DFT results

Experiment gives Si3N4 (amorphous) an electron mass of 0.5 m_e (film, approximate value). When α-trisilicon tetranitride (space group P31c) ((0001)-plane biaxial strain: -0.5%) is calculated with PBE+D3(BJ), the CBM effective mass is 0.71 m_0.